DFT results

AsCdCs(100) slab (space group P4/nmm), 6.9 Å film by LDA (remark: doubtful: it includes the strain energy of another functional's geometry) → surface energy γ 0.55 J/m^2
Sr2GeAsSb (space group P-1), (010) surface, 14.0 Å film by rMS-RPBEl (remark: doubtful: it includes the strain energy of another functional's geometry) → surface energy γ 0.17 J/m^2
Hf3Ni2Ta(110) slab (space group Fmm2), 8.8 Å film by HSE06 (remark: doubtful: it includes the strain energy of another functional's geometry) → surface energy γ 2.23 J/m^2
Rh3Y2Zr(10-10) slab (space group P-3m1), 12.2 Å film by PBEsol → surface energy γ 1.47 J/m^2
YAlSi (space group I41md), (110) surface, 4.3 Å film by r2SCAN+SOC (remark: doubtful: it includes the strain energy of another functional's geometry) → surface energy γ 1.21 J/m^2
Co3PdNi (space group R3m), (11-20) surface, 7.6 Å film by PET-OMat-S (machine-learned potential) → surface energy γ 1.99 J/m^2
AlGa4La(110) slab (space group Cmcm), 12.9 Å film by SG4 (remark: doubtful: it includes the strain energy of another functional's geometry) → surface energy γ 0.88 J/m^2
In3Se4(010) slab (space group C2/m), 9.9 Å film by HSE06 (remark: doubtful: it includes the strain energy of another functional's geometry) → surface energy γ 0.19 J/m^2
Ag2Cl3Rb(010) slab (space group Immm), 8.2 Å film by MACE-MPA-0+D3(BJ) (machine-learned potential) → surface energy γ 0.31 J/m^2
Cu2GeHgS2Te2(110) slab (space group Fmm2), 5.8 Å film by LDA (remark: doubtful: it includes the strain energy of another functional's geometry) → surface energy γ 0.51 J/m^2
YHfPt4Ga2 (space group P-6m2), (11-20) surface, 4.3 Å film by r²SCAN → surface energy γ 1.57 J/m^2
GeInLa2(010) slab (space group Amm2), 9.2 Å film by HSEsol (remark: doubtful: it includes the strain energy of another functional's geometry) → surface energy γ 1.16 J/m^2
AlSb2Ti5(101) slab (space group I4/mcm), 6.9 Å film by HISS (remark: doubtful: it includes the strain energy of another functional's geometry) → surface energy γ 1.77 J/m^2
CoPt2(110) slab (space group I4/mmm), 7.6 Å film by HSE06 (remark: doubtful: it includes the strain energy of another functional's geometry) → surface energy γ 2.00 J/m^2
YNbSn (space group P4/nmm), (100) surface, 8.3 Å film by MACE-MPA-0 (machine-learned potential) → surface energy γ 1.31 J/m^2
pyrite-type O2Pt(001) slab, 7.4 Å film by vdW-DF3-opt2 (remark: doubtful: it includes the strain energy of another functional's geometry) → surface energy γ 1.76 J/m^2